Simulation summary

Task: estimate the HSE06 result for a (10-10)-oriented film of Pt2Fe (thickness t ≈ 15 Å).
Answer: D(E) averaged from about 0.2 eV below to about 0.2 eV above E_F 0.343 states/eV per atom, spin polarization near the Fermi level -28.64 % and maximum atom-resolved spin moment 3.669 μ_B